Computed values

At the DFT (r2SCAN) level, ordered Ba0.4Sr0.4Ca0.2TiO3(100) [Amm2, No. 38] shows a surface energy γ of 1.07 J/m².
According to r²SCAN+rVV10, Pt1 Te2 Th3(021) [C2/m, No. 12] has a surface energy γ of 1.17 J/m².